Simulation summary

Formula; Space group; System; Method; Remark; Result
isolated Sc atom on defective free-standing ML 1T-ZrS₂ (one V_S, upper S sublayer); -; adsorption from the upper side, relaxed; r2SCAN+rVV10; -; "Sc Bader charge 1.21 e; Hirshfeld-partitioned spin magnetization on Sc 0.40 Bohr magnetons; spin moment of the whole cell (N↑ − N↓) 1 Bohr magnetons; minimum Sc–S distance 2.42 Å; minimum Sc–Zr distance 3.19 Å"
monoclinic HfO2; P21/c; vacancy of Hf next to a vacancy of O, charge -1, spin 1/2, on the O site with 3 Hf at a mean 2.08 Å, about C1 symmetry, nucleus: Hf with 7 O at 2.01 to 2.26 Å, 2.12 Å from the atom with the most spin; HSE; "this charge is never the stable one; the isotropic part lacks core polarization"; "isotropic hyperfine coupling constant of ¹⁷⁷Hf -22.2 MHz; dipolar ¹⁷⁷Hf hyperfine coupling constant T (A∥ = a_iso + 2T) -0.90 MHz"